First-principles data

Formula  Symmetry  System  Functional  Remark  ¹⁷⁵Lu isotropic hyperfine coupling constant A_iso [MHz]  Anisotropic ¹⁷⁵Lu hyperfine constant b (A∥ = a + 2b) [MHz]
monoclinic HfO₂  P2₁/c  defect pair of lutetium replacing hafnium and lutetium replacing hafnium, charge -1, spin 1/2, about C1 symmetry, nucleus: Lu with 7 O at 2.15 to 2.32 Å, part of the defect, 2.3 Å from the atom with the most spin  r2SCAN on HSE06 geometries  this charge is never the stable one; the isotropic part lacks core polarization  -19.0  1.50